Calculations on Au1 Cu3 Sn4 (space group C2/m) (under +4.5% shear between [010] and [100]) with PBEsol (remark: doubtful) yield a shearing stress of 1.948 GPa.
With PBE+D3(BJ), we obtain for Al2 Br1 Cl2 P1 (space group P2/m) (under +3% shear between [001] and [010]) (remark: doubtful: the cell may not be fully relaxed) a shearing stress of 0.261 GPa.